Calculated properties

formula & symmetry & system & method & theoretical energy gap [eV] \\
\hline
Ag3Ru4 & R-3m & -1% biaxial strain in the (0001) plane & TM & 0.0 \\
monoclinic YSc2Hf3N6 & C2/m, #12 & - & BEEF-vdW & 0.0 \\